Task: estimate the r2SCAN result for a (101)-oriented surface of OsCuSr₂O₆ (#87) (O-terminated, with Sr beneath).
Answer: work function φ 3.84 eV

Q: What does r²SCAN+rVV10 give for the (111) surface of rock-salt SnSb (Fm-3m) (ending in Sb over Sn)?
A: The work function φ is 5.08 eV.

Q: What does r2SCAN give for a (100)-oriented surface of IrYGe₂ (#71) (IrYGe2-terminated, with IrYGe2 beneath)?
A: The work function φ is 4.31 eV.

Task: estimate the r2SCAN result for the (001) surface of Mg3HfRh4 (P4/mmm) (ending in 2 Rh over MgHf).
Answer: work function φ 4.05 eV

Task: estimate the r2SCAN result for a (101̄0)-oriented surface of ordered Hf₀.₅Zr₀.₅AuGa (#187) (terminated by 2 Au, with HfZr beneath).
Answer: work function φ 5.04 eV

Q: What does r2SCAN give for a (111)-oriented surface of Pt₂Pu (#227) (terminated by half a layer of Pt, with Pu beneath)?
A: The work function φ is 3.29 eV.

Task: estimate the r2SCAN result for the (01-18) surface of MgHf2Rh4Zn (R-3m) (ending in MgHf2Rh4Zn over MgHf2Rh4Zn).
Answer: work function φ 4.33 eV

Task: estimate the r2SCAN result for the (100) surface of U4Tc7Si6 (Im-3m) (ending in Si over Tc5Si4).
Answer: work function φ 4.79 eV